La₂Au₂S₅O [P1, triclinic] | PBEsol (remark: doubtful) | mean electronic dielectric constant ε∞: 10.41 | directionally averaged long-wavelength refractive index: 3.226